When an orthorhombic Rb3TaSe2Po2(1 1 0) slab (Fmm2) (thickness t = 17.0 Å) is calculated with SCAN+rVV10, the electron affinity is 3.17 eV.